DD-RSH-CAM run on Al4Sb3As [P-43m], Sn on As's site, an ordered alloy finished: shortest Sn–Al bond length, q = 0 = 2.64 angstrom, off-centre displacement of the Sn atom at charge 0 = 0.07 angstrom